Computed values

compound & space group & method & remark & structural energy difference relative to the R$\bar{3}$m form [meV atom⁻¹] \\
\hline
AgAlS2 & P3m1 & DFT-HSE06 & doubtful: it includes the strain energy of another functional's geometry & 21.15 \\
rhombohedral ordered Mg$_{0.5}$Cd$_{0.5}$O & R3m, rhombohedral & DFT (LDA) & doubtful: it includes the strain energy of another functional's geometry & 101.2 \\
monoclinic Sb$_{2}$S$_{2}$Te & C2/m, monoclinic & PET-OMat-S (machine-learned potential) & doubtful: it includes the strain energy of another functional's geometry & -9.49 \\
rhombohedral Bi$_{2}$Se$_{2}$Te & R3m, rhombohedral & PBEsol+D3(BJ) & - & -39.12 \\
rhombohedral ordered SrSe$_{0.5}$Te$_{0.5}$ & R3m, rhombohedral & DFT (LDA) & doubtful: it includes the strain energy of another functional's geometry & 70.16 \\
rhombohedral ordered BaS$_{0.5}$Te$_{0.5}$ & R3m, rhombohedral & DFT-PBEsol & - & 51.68 \\
rhombohedral AgRhS$_{2}$ & R3m, rhombohedral & DFT (LDA) & doubtful: it includes the strain energy of another functional's geometry & 40.17 \\
hexagonal BSe & P6$_{3}$mc, hexagonal & DFT (LDA) & doubtful: it includes the strain energy of another functional's geometry & 839.8 \\
tetragonal AgAlO$_{2}$ & I$\bar{4}$2d, tetragonal & DFT (LDA) & - & 182.3 \\
rhombohedral ordered BaSe$_{0.5}$Te$_{0.5}$ & R3m, rhombohedral & PBEsol+D3 & - & 74.88 \\
hexagonal Y$_{2}$C & P6$_{3}$/mmc, hexagonal & AM05 & doubtful: it includes the strain energy of another functional's geometry & 41.01 \\
rhombohedral Bi$_{2}$Te$_{3}$ & R3m, rhombohedral & optB88-vdW & - & 19.08 \\